With r²SCAN, we obtain for an O atom (bonded to 1 In, 1 Ga and 1 Zn; 3.24 Å from the defect) at an O vacancy (charge +2; the missing O was bonded to 2 In and 1 Ga; nearest metals In at 2.5 Å, Ga at 3.0 Å, In at 3.0 Å, Zn at 3.1 Å and In at 3.3 Å) in amorphous InGaZnO4 of low density (5.53 g/cm³) (remark: such values missed their lab check; a learned potential made the glass) a NQCC C_Q for ¹⁷O of 4.48 MHz and a ηQ of 0.45.